o-HfO2 (Pca21), substitutional Ti on the Hf site, charge -2, spin 1, about C1 symmetry, nucleus: O with 3 Hf at 2.11 to 2.17 Å and 1 Ti at 2.19 Å, 2.19 Å from the atom with the most spin by PBEsol on HSE06 geometries (remark: the electron may be partly the host's own) -> a_iso(¹⁷O) 2.34 MHz, A_dip(¹⁷O) (A∥ = A_iso + 2A_dip) 0.67 MHz, ¹⁷O C_Q -1.13 MHz, net spin within the atom's Voronoi cell 0.031 electrons
ordered Hf0.5Zr0.5O2 (Pc), substitutional Ta on the Hf site adjacent to substitutional Mg on the Hf site, polar orthorhombic phase, Hf and Zr in alternate (001) planes, charge 0, spin 1/2, about C1 symmetry, nucleus: O with 1 Hf at 2.06 Å and 2 Zr at 2.06 to 2.17 Å, 2.82 Å from the atom with the most spin by PBEsol on HSE06 geometries -> a_iso(¹⁷O) -2.42 MHz, A_dip(¹⁷O) (A∥ = A_iso + 2A_dip) -4.76 MHz, ¹⁷O C_Q -1.24 MHz, net spin within the atom's Voronoi cell 0.029 electrons
corundum (Al2O3), substitutional Pt on the Al site, charge -1, spin 1, about C3 symmetry, nucleus: O with 3 Al at 1.81 to 1.95 Å and 1 Pt at 2.22 Å, 2.22 Å from the atom with the most spin, mean of 3 alike by PBEsol on HSE06 geometries -> a_iso(¹⁷O) -39.1 MHz, A_dip(¹⁷O) (A∥ = A_iso + 2A_dip) -9.72 MHz, ¹⁷O C_Q 2.07 MHz, net spin within the atom's Voronoi cell 0.118 electrons
monoclinic ZrO2, substitutional Ta on the Zr site adjacent to substitutional Al on the Zr site, charge +1, spin 1/2, about C1 symmetry, nucleus: O with 3 Zr at 2.04 to 2.19 Å, 2.78 Å from the atom with the most spin by PBEsol on HSE06 geometries (remark: a lower, rearranged state exists) -> a_iso(¹⁷O) -5.93 MHz, A_dip(¹⁷O) (A∥ = A_iso + 2A_dip) -10.7 MHz, ¹⁷O C_Q 1.02 MHz, net spin within the atom's Voronoi cell 0.068 electrons
β-Ga2O3 (C2/m), Ag on Ga's site, charge -1, spin 1/2, on the Ga site with 6 O at a mean 2.00 Å, about C1 symmetry, nucleus: O with 3 Ga at 1.85 to 2.04 Å and 1 Ag at 2.25 Å, 2.25 Å from the atom with the most spin by r2SCAN on HSE06 geometries (remark: in a test radical the isotropic part was over 25% off the all-electron value) -> a_iso(¹⁷O) -39.9 MHz, A_dip(¹⁷O) (A∥ = A_iso + 2A_dip) -14.3 MHz